Simulation summary

formula  space group  theory  result
BaAgSe<sub>2</sub>  P4/nmm  r2SCAN+rVV10  field gradient Vzz (Ag) -0.30 ×10²¹ V/m²; field gradient's asymmetry (Ag) 0.00; field gradient Vzz (Ba) -2.62 ×10²¹ V/m²; field gradient's asymmetry (Ba) 0.00; quadrupole coupling size (Ba) 14.9 MHz; highest NQR line (Ba) 7.46 MHz
Fr<sub>2</sub>YbI<sub>4</sub>  I4/mmm  r2SCAN shifted to the HSE06 gap with spin–orbit coupling  refractive index at 589 nm (across c) 1.87; refractive index at 589 nm (along c) 1.81